DFT results

## NaCaClBr2 (Cmcm)
PBEsol results
bulk modulus: 23 GPa